Calculated properties

* bare Ru(0001) as against amorphous SiO2 with 4.1 × 10¹⁴ OH/cm², initial uptake of tricarbonyl(2,3-dimethylbutadiene)ruthenium after the inhibitor butylphosphonic acid (100 Pa; a full layer wherever it stays), precursor supplied at 10 Pa: transition-state theory on rev-vdW-DF2//r2SCAN+rVV10 (no better than guessing on published processes) (remark: this method missed its lab check on sticking probabilities; first steps on ideal surfaces, not a film's selectivity; one patch of a glass that a learned potential made; the slab has a lower form; this approach missed its lab check on selectivity; uptake on Ru(0001) is rough; uptake on SiO2 may be too high) log10 of the uptake rate on Ru(0001) over that on SiO2 (150 °C) -55.1, log10 of the uptake rate on Ru(0001) over that on SiO2 (250 °C) -44.9